According to RPBE, a Si dangling bond (backed by three C) near the interface of SiO2 on 4H-SiC(1-100) (0.2 Å into the 4H-SiC from interface 1, total charge 0, reaction: Si• + H2O → Si-OH + H) (remark: one path at one site in one model; the products have a lower arrangement; not checked against measurements) has a final-state energy relative to the isolated neutral dangling bond and gas-phase H₂O of 0.93 eV. According to HSE06 hybrid DFT, a Ge3≡Ge• dangling bond near the GeO₂/Ge(001) interface (0.9 Å into the Ge from interface 1, total charge 0, reaction: Ge• + H2O → Ge-OH + H) (remark: one path at one site in one model; the bonds that change differ from those named; the released atom ends up bonded, not free; an end point may not be fully relaxed; may include a change elsewhere in the stack; the path dips below its end; not checked against measurements) has a final-state energy relative to the isolated neutral dangling bond and gas-phase H₂O of 1.37 eV. According to LC-ωPBE, a Ge dangling bond backed by two Si and one Ge near the interface of SiO₂ on relaxed Si₀.₇₅Ge₀.₂₅(001) (1.4 Å into the Si0.75Ge0.25 from interface 1, total charge 0, reaction: Ge• + H2O → Ge-OH + H) (remark: one path at one site in one model; the bonds that change differ from those named; the released atom ends up bonded, not free; the products have a lower arrangement; not checked against measurements) has a final-state energy relative to the isolated neutral dangling bond and gas-phase H₂O of 0.99 eV. According to r2SCAN meta-GGA, an As dangling bond (backed by three Ga) near the interface of HfO₂ on GaAs(110) (1.2 Å into the GaAs from interface 2, the lower (110) face of GaAs against HfO2, total charge 0, reaction: As• + H2O → As-OH + H) (remark: one path at one site in one model; the released atom ends up bonded, not free; an end point may not be fully relaxed; the end is hardly a minimum; not checked against measurements) has a final-state energy relative to the isolated neutral dangling bond and gas-phase H₂O of 1.37 eV.